Computed values

Q: What does RPBE give for CdMn3Se4 [P-3m1] (external pressure of 1.5 GPa)?
A: The net magnetic moment μ is 0.62 μB per atom.

Task: estimate the PBE+U result for Gd3Ni6Si4P2 [Immm].
Answer: net magnetic moment μ 0.48 μB per atom

Q: What does r2SCAN meta-GGA give for Co2NiGaN [P4/mmm]?
A: The net magnetic moment μ is 0.41 μB per atom.

Q: What does optB88-vdW give for CoCu [P3m1] (+0.75% biaxial strain in the (0001) plane)?
A: The net magnetic moment μ is 0.77 μB per atom.